DFT results

Experimentally, (NH4)2SiF6 (Fm-3m) has a formation enthalpy of -2681.7 kJ/mol (298 K).
Task: estimate the r2SCAN+rVV10 result for gamma-(NH4)2SiF6.
Answer: enthalpy of formation -1.77 eV per atom

Task: estimate the r2SCAN result for NbCo4In in F-43m.
Answer: enthalpy of formation -0.01 eV per atom

Q: What does r2SCAN give for orthorhombic SrCaCu4 in No. 71?
A: The enthalpy of formation is -0.04 eV per atom.

Q: What does r2SCAN give for hexagonal Zr3CoAl3Sn2 in No. 189?
A: The enthalpy of formation is -0.51 eV per atom.

Task: estimate the r2SCAN result for monoclinic Sr2CaYS4 in No. 10.
Answer: enthalpy of formation -2.39 eV per atom

Task: estimate the r2SCAN result for RaSi7N10 in Pc.
Answer: enthalpy of formation -1.33 eV per atom

Task: estimate the r2SCAN+rVV10 result for cubic Tl6MnNbS8 in No. 215.
Answer: enthalpy of formation -0.61 eV per atom

Q: What does r2SCAN+U+rVV10 give for monoclinic Tl3TiBr6 in No. 14?
A: The enthalpy of formation is -1.14 eV per atom.

Task: estimate the r2SCAN result for tetragonal Nb2Co2GaBi in No. 122.
Answer: enthalpy of formation -0.17 eV per atom

Task: estimate the r2SCAN+U result for triclinic MgVP2O7 in No. 2.
Answer: enthalpy of formation -2.63 eV per atom

Task: estimate the r2SCAN+rVV10 result for KIrCl6 in C2/c.
Answer: enthalpy of formation -1.04 eV per atom

Q: What does r2SCAN give for K3Y2ScO6 in C2/m?
A: The enthalpy of formation is -3.00 eV per atom.

Task: estimate the r2SCAN+rVV10 result for cubic Cs2KAlCl6 in No. 225.
Answer: enthalpy of formation -2.21 eV per atom

Task: estimate the r2SCAN result for tetragonal LuCu4Al8 in No. 139.
Answer: enthalpy of formation -0.32 eV per atom

Task: estimate the r2SCAN+U result for orthorhombic Mn2ZrWO8 in No. 65.
Answer: enthalpy of formation -2.49 eV per atom

Task: estimate the r2SCAN result for Ho2Co12P7 in P-6.
Answer: enthalpy of formation -0.74 eV per atom